First-principles data

When a (112)-oriented tetragonal Sc₂CoGa₈ surface (No. 123) (spin polarisation off) is calculated with r2SCAN meta-GGA, the work function is 4.2 eV.
We ran r2SCAN meta-GGA on a (0001)-oriented trigonal Pd₂Pt surface (No. 164) and found that its work function is 5.2 eV.
Measurements on the (111) surface of Pt (Fm-3m) find a work function of 5.7 eV (single crystal, (111) face, photoemission). When the (111) surface of Pt (Fm-3m) is calculated with r2SCAN+rVV10, the work function is 5.8 eV.
When the (210) surface of Mo2RuB2 (Pnnm) is calculated with r2SCAN meta-GGA, the work function is 4.2 eV.
When the (210) surface of FeB2 (Pnma) (no spin) is calculated with r2SCAN meta-GGA, the work function is 4.6 eV.
When the (310) surface of Ce3TlO (Pm-3m) is calculated with r2SCAN+rVV10, the work function is 2.9 eV.
When the (01-15) surface of Ti8C2N3 (R-3m) is calculated with r2SCAN meta-GGA, the work function is 3.4 eV.
We ran r2SCAN+rVV10 on a (10-14)-oriented rhombohedral HfTaC₂ surface (No. 166) and found that its work function is 3.5 eV.
When a (112)-oriented monoclinic Fe₂Co₅ surface (No. 12) is calculated with r2SCAN meta-GGA, the work function is 4.9 eV.
When a (11-2)-oriented monoclinic Ta₂NiP surface (No. 11) (spin polarisation off) is calculated with r2SCAN meta-GGA, the work function is 4.4 eV.
When a (100)-oriented rock-salt LuS surface (No. 225) is calculated with r2SCAN meta-GGA, the work function is 2.4 eV.
We ran r2SCAN meta-GGA on a (101)-oriented orthorhombic TiTa₆W₅ surface (No. 71) and found that its work function is 4.0 eV.